crystal  symmetry  system  theory  result
La3Ga4Cl  I4/mcm  In substituting for Ga (In_Ga), site fraction 1/16  TM  density of states within about 0.4 eV of the Fermi energy 0.398 states/eV per atom
MnCu2O5  C2/m  neutral missing Cu atom (v_Cu) (4-fold site), 32-atom supercell  DFT-r2SCAN  density of states within about 0.4 eV of the Fermi energy 0.339 states/eV per atom; spin polarization near the Fermi level 10.23 %; total magnetic moment per cell 5.107 μB; largest on-site spin moment 0.668 μB
ZrTaNb2  P4/mmm  W substituting for Nb (W_Nb), dopant: W, 5%  DFT-PBEsol  density of states within about 0.4 eV of the Fermi energy 1.449 states/eV per atom
MgPd4Zn2Ga  P4/mmm  neutral missing Ga atom (v_Ga), 32-atom supercell  r2SCAN+SOC  density of states within about 0.4 eV of the Fermi energy 0.251 states/eV per atom
Mo3VS6Se2  P-6m2  Cl substituting for S (site 2 of 3), 1 in 18  rVV10  density of states within about 0.4 eV of the Fermi energy 0.342 states/eV per atom; largest on-site spin moment 0.835 μB
WCo4Rh4  Cm  -  DFT-HSE06  density of states within about 0.4 eV of the Fermi energy 0.408 states/eV per atom; spin polarization near the Fermi level -33.70 %; largest on-site spin moment 2.352 μB
IrCo2Ni  P4/mmm  -  DFT (LDA)  density of states within about 0.4 eV of the Fermi energy 1.518 states/eV per atom; spin polarization near the Fermi level -17.78 %; largest on-site spin moment 1.474 μB
LaPtSn2  P2_1/m  K substituting for La (K_La) (15-fold site), site fraction 1/8  AM05  density of states within about 0.4 eV of the Fermi energy 0.391 states/eV per atom
ε-TaN  P-62m  -  r2SCAN+rVV10+SOC  density of states within about 0.4 eV of the Fermi energy 0.100 states/eV per atom
BaNi2Al9  P6/mmm  Zn substituting for Al (2-fold site), 1 in 18  DFT-PBEsol  density of states within about 0.4 eV of the Fermi energy 0.314 states/eV per atom
BaAg2Sn2  I4/mmm  La substituting for Ba (La_Ba), site fraction 1/5  rev-vdW-DF2  density of states within about 0.4 eV of the Fermi energy 0.384 states/eV per atom
CuCo2Te4  I41/amd  neutral Cu-on-Co antisite, 28-atom cell  DFT-HSE06  density of states within about 0.4 eV of the Fermi energy 0.292 states/eV per atom
Cu2GeS3  Imm2  -  rev-vdW-DF2  density of states within about 0.4 eV of the Fermi energy 0.132 states/eV per atom
Ag5Al  Pmmn  neutral missing Ag atom (v_Ag) (site 1 of 3), 24-atom supercell  DFT-HSE06  density of states within about 0.4 eV of the Fermi energy 0.262 states/eV per atom
Ti4InSbN2  P-6m2  -  DFT (LDA)  density of states within about 0.4 eV of the Fermi energy 0.605 states/eV per atom
HfCu4Zn  F-43m  neutral missing Hf atom (v_Hf), 24-atom supercell  GAM  density of states within about 0.4 eV of the Fermi energy 0.424 states/eV per atom